Q: What does rigid-ion Morse (force field) give for Ca4ZnO5 (I4)?
A: The Hill-averaged shear modulus GH is 67.44 GPa, the VRH Young's modulus is 170.1 GPa, the second-order elastic constant C11 is 242.5 GPa, the second-order elastic constant C12 is 77.97 GPa, the second-order elastic constant C13 is 50.13 GPa and the second-order elastic constant C33 is 230.5 GPa.

Task: estimate the SevenNet-l3i5 (machine-learned potential) result for CsLiO2 (C2/c) (remark: doubtful: it relaxed to a cell whose proportions differ from the given one's by over 8%).
Answer: Hill-averaged shear modulus GH 6.36 GPa, VRH Young's modulus 17.19 GPa, Poisson's ratio from the Hill-averaged bulk and shear moduli 0.350, polycrystalline longitudinal sound velocity 2.897 km/s, shear sound speed (polycrystalline) 1.391 km/s and Debye temperature ΘD from the average sound velocity 167.0 K

Task: estimate the PBEsol result for CsRb2TcO4 (I-4).
Answer: Hill-averaged shear modulus GH 9.77 GPa, VRH Young's modulus 26.24 GPa, second-order elastic constant C11 62.53 GPa, second-order elastic constant C12 22.93 GPa and second-order elastic constant C13 23.74 GPa

Task: estimate the MACE-MPA-0 (machine-learned potential) result for HgFe4Ta (F-43m) (fixed TaFe4Zn cell).
Answer: Hill-averaged shear modulus GH 100.7 GPa, VRH Young's modulus 270.3 GPa, second-order elastic constant C11 404.2 GPa, second-order elastic constant C12 226.9 GPa, second-order elastic constant C44 109.6 GPa and Poisson's ratio from the Hill-averaged bulk and shear moduli 0.343

Q: What does SevenNet-l3i5 (machine-learned potential) give for CuBaO6I (P-31c)?
A: The Hill-averaged shear modulus GH is 34.09 GPa, the VRH Young's modulus is 89.57 GPa, the highest Gamma-point phonon wavenumber of the calculated cell is 635.7 cm⁻¹, the ΔE vs. P312 order is -0.066 meV atom⁻¹, the Poisson's ratio from the Hill-averaged bulk and shear moduli is 0.314 and the polycrystalline longitudinal sound velocity is 4.970 km/s.

Q: What does PET-OMAD-S (machine-learned potential) give for Sn2Ta (Fddd)?
A: The Hill-averaged shear modulus GH is 53.02 GPa, the VRH Young's modulus is 136.6 GPa, the Poisson's ratio from the Hill-averaged bulk and shear moduli is 0.288, the polycrystalline longitudinal sound velocity is 4.098 km/s, the shear sound speed (polycrystalline) is 2.235 km/s and the Debye temperature ΘD from the average sound velocity is 265.6 K.

Task: estimate the PET-OMAD-S (machine-learned potential) result for Cu3Au-type Ir3Sc (pressurized to 2 GPa).
Answer: Hill-averaged shear modulus GH 121.7 GPa, VRH Young's modulus 314.8 GPa, second-order elastic constant C11 360.1 GPa, second-order elastic constant C12 202.1 GPa, second-order elastic constant C44 162.4 GPa and Poisson's ratio from the Hill-averaged bulk and shear moduli 0.294

Q: What does PET-OMat-S (machine-learned potential) give for Pd2Co3Si5 (P4/mmm)?
A: The Hill-averaged shear modulus GH is 13.77 GPa, the VRH Young's modulus is 40.18 GPa, the second-order elastic constant C11 is 189.1 GPa, the second-order elastic constant C12 is 160.6 GPa, the second-order elastic constant C13 is 143.4 GPa and the second-order elastic constant C33 is 185.2 GPa.